Calculated properties

When K2 Mg1 Sn1 Te4 (I-42m, No. 121) is calculated with HLE17, the electron band mass is 0.50 m₀.
When the (010) surface of Zr2PtGe (P21/m) (5.9 Å film) is calculated with DFT-HSE06, the work function φ is 3.58 eV.
We ran BEEF-vdW on the P$_{As}$ defect in As1 C2 Sn1 Zr4 (P-6m2, No. 187) (1/4 substitution) and found that its electronic DOS in a window of about ±0.4 eV centered on the Fermi energy is 0.362 states/eV per atom.
When the Rh$_{Zn}$ defect in cubic zinc telluride (1/16 substitution) is calculated with DFT-r2SCAN, the total spin moment per cell is 3 μ_B and the max. atomic spin moment m$_{s}$ is 1.556 μ_B.
When Ga substituting for Al (4-fold site) in Ba5InAl5 (P-6m2) (1 in 15) is calculated with DFT-HSE06 (remark: doubtful: the cells may differ in a second way, such as a distortion that only some of them made, so their differences needn't come from the stated change), the electronic DOS in a window of about ±0.4 eV centered on the Fermi energy is 0.507 states/eV per atom.
We ran DFT-PBEsol on Al4 Ge2 Mg2 Rh1 (C2/m, No. 12) and found that its unit-cell parameter a is 5.736 angstrom, its b is 5.730 angstrom and its length of lattice vector c is 10.14 angstrom.
When Al2 As2 Ga4 N1 P3 (Pm, No. 6) is calculated with PET-MAD-S 1.6 (machine-learned potential), the aggregate compressional wave velocity V$_{P}$ is 5.882 km/s, the transverse sound velocity v$_{t}$ of the polycrystalline aggregate is 3.343 km/s and the Debye temperature (elastic) is 412.1 K.
We ran DFT-r2SCAN on Al1 K1 Te2 (C2/c, No. 15) and found that its mean K–neighbor distance (8 nearest neighbors) is 3.797 angstrom.